{"formula": "Mg2HfGa5", "sg": "I4/mmm, No. 139", "case": "(100) face, t_film = 10.0 Å", "xc": "DFT (r2SCAN)", "E_vac − EF [eV]": 3.95}
{"formula": "RbK2SnSb3", "sg": "Cm, No. 8", "xc": "SevenNet-l3i5 (machine-learned potential)", "cell volume per atom [Å^3/atom]": 40.9}